First-principles data

[r2SCAN] P diffusion along the coincidence interface of Ru(0001) with O-terminated α-quartz SiO2(0001), 13:4 heterointerface supercell, azimuthal angle 13.9°, misfit strain of -0.9% and -0.9% accommodated in SiO2 (remark: this method missed its lab check; an idealized interface): segregation energy from the Ru lattice interior, most stable bulk site as reference (negative = stable segregation) = -2.22 eV
[PBEsol] N diffusion along the (11-23)[1-100] symmetric tilt grain boundary in hcp Ru (remark: the same calculation in r2SCAN missed its lab check): segregation energy from the Ru lattice interior, most stable bulk site as reference (negative = stable segregation) = -1.59 eV